Within SevenNet-0 (machine-learned potential), Cr3In [Pm-3n] is found to have a lowest optical-branch frequency at the BZ center (negative for an imaginary mode) of 89.22 cm-1.
MnFe2Ni5 [Cmmm] was studied in PET-OMat-S (machine-learned potential), where its lowest optical-branch frequency at the BZ center (negative for an imaginary mode) equals 133.2 cm-1.
Within hybrid DFT (HSE06), Cu4NiSn [C2] is found to have a lowest optical-branch frequency at the BZ center (negative for an imaginary mode) of 85.60 cm-1.
Y2SSe2 [R3m] was studied in vdW-DF2, where its lowest optical-branch frequency at the BZ center (negative for an imaginary mode) equals 51.86 cm-1.
Within MACE-MPA-0 (machine-learned potential), YMnRuGe2 [I-4m2] is found to have a lowest optical-branch frequency at the BZ center (negative for an imaginary mode) of 89.08 cm-1.
CeRuSbO [P4/nmm] was studied in DFT (PBEsol), where its lowest optical-branch frequency at the BZ center (negative for an imaginary mode) equals 74.97 cm-1.
LaCoAl6 [P4/mmm] was studied in hybrid DFT (HSE06), where its lowest optical-branch frequency at the BZ center (negative for an imaginary mode) equals 88.67 cm-1.
LiRhNiGa [F-43m] was studied in DFT-LDA, where its lowest optical-branch frequency at the BZ center (negative for an imaginary mode) equals 200.0 cm-1.
Hf8Ru3Zn [P4/mmm] was studied in DFT (PBEsol), where its lowest optical-branch frequency at the BZ center (negative for an imaginary mode) equals 37.39 cm-1.
Within optPBE-vdW, Sc2Se2Te [R3m] is found to have a lowest optical-branch frequency at the BZ center (negative for an imaginary mode) of 55.60 cm-1.
KPN2 [Fd-3m] was studied in DFT (PBEsol), where its lowest optical-branch frequency at the BZ center (negative for an imaginary mode) equals -243.2 cm-1, its direction-averaged optical dielectric constant equals 4.205, its n_avg (long-wavelength limit, mean over directions) equals 2.051 and its birefringence (n_e − n_o) equals 0.000.
La2TaPt4Si3 [P-4m2] was studied in DFT (PBEsol), where its lowest optical-branch frequency at the BZ center (negative for an imaginary mode) equals 64.29 cm-1.
SbGaS3 [R3m] was studied in PET-OMAD-S+D3(BJ) (machine-learned potential), where its lowest optical-branch frequency at the BZ center (negative for an imaginary mode) equals 58.93 cm-1.
Within PET-OMat-S (machine-learned potential), wurtzite cadmium monoxide [P63mc] (under uniaxial strain of -2% in the [11-20] direction) is found to have a lowest optical-branch frequency at the BZ center (negative for an imaginary mode) of 61.89 cm-1.
Al3P2As [P3m1] (at 2 GPa) was studied in DFT (PBEsol), where its lowest optical-branch frequency at the BZ center (negative for an imaginary mode) equals 71.69 cm-1, its direction-averaged optical dielectric constant equals 8.647, its n_avg (long-wavelength limit, mean over directions) equals 2.941 and its birefringence (n_e − n_o) equals -0.001.
LiZn2ScO4 [I-42m] was studied in MACE-MPA-0 (machine-learned potential), where its lowest optical-branch frequency at the BZ center (negative for an imaginary mode) equals 140.9 cm-1.